Simulation summary

Crystal  Symmetry  Case  Method  Result
Ni5Ga3  Cmmm  +3% uniaxial strain along [100]  WC  average DOS within approximately ±0.2 eV of the Fermi level 0.457 states/eV per atom; energy relative to the unstrained structure 2.637 meV per atom; uniaxial stress (tension positive) 3.201 GPa
TaWReP3  Cm, No. 8  -  LAK  average DOS within approximately ±0.2 eV of the Fermi level 0.364 states/eV per atom